First-principles data

Q: What does detailed balance with unit sticking on rev-vdW-DF2 give for SiF4 adsorbed on the Mo(110) surface (remark: this method missed its lab check on binding energies)?
A: The log10 of the desorption rate constant in s⁻¹ (200 °C) is 12.9, the log10 of the desorption rate constant in s⁻¹ (300 °C) is 13.1 and the log10 of the desorption rate constant in s⁻¹ (400 °C) is 13.2.

Task: estimate the detailed balance with unit sticking on r2SCAN+rVV10//rev-vdW-DF2 result for Al(N(CH3)2)2(acac)/Al3Sc(111) (Al/Sc-terminated) (acac: acetylacetonate) (remark: the same calculation in rev-vdW-DF2 missed its lab check on binding energies).
Answer: log10 of the desorption rate constant in s⁻¹ (200 °C) -2.4, log10 of the desorption rate constant in s⁻¹ (300 °C) 1.6 and log10 of the desorption rate constant in s⁻¹ (400 °C) 4.4

Q: What does detailed balance with unit sticking on RPBE//rev-vdW-DF2 give for HCHO/MoSi2(110) (tetragonal phase, Mo/Si-terminated) (remark: the same calculation in rev-vdW-DF2 missed its lab check on binding energies)?
A: The log10 of the desorption rate constant in s⁻¹ (200 °C) is 6.9, the log10 of the desorption rate constant in s⁻¹ (300 °C) is 8.8 and the log10 of the desorption rate constant in s⁻¹ (400 °C) is 10.0.

Task: estimate the detailed balance with unit sticking on optB88-vdW//rev-vdW-DF2 result for adsorbed SiF4 on Si-terminated NbSi2(10-12) (remark: the same calculation in rev-vdW-DF2 missed its lab check on binding energies).
Answer: log10 of the desorption rate constant in s⁻¹ (200 °C) 12.1, log10 of the desorption rate constant in s⁻¹ (300 °C) 12.5 and log10 of the desorption rate constant in s⁻¹ (400 °C) 12.7